Q: What does HISS give for interstitial Rh (Rh_i) in monoclinic hafnia (total magnetic moment 1 μB for q = +4 and 0 μB for q = +3) (remark: an unsure charge correction; the host also self-traps holes; such values missed their lab check)?
A: The vertical excitation energy from the VBM to the defect level, initial charge state +4 is 1.38 eV.